compound & system & theory & remark & atom-to-atom spread (1σ) of the initial-state Ga 1s shift [eV] & lowest initial-state Ga 1s core-level shift (CLS) with respect to the mean binding energy [eV] & highest initial-state Ga 1s binding energy minus the mean for the same atoms [eV] \\
\hline
amorphous InGaZnO4 of low density (5.53 g/cm³) & 24 Ga atoms, defect-free, quenched sample 1 & r2SCAN & not checked against measurements; a learned potential made the glass & 0.26 & -0.69 & 0.45 \\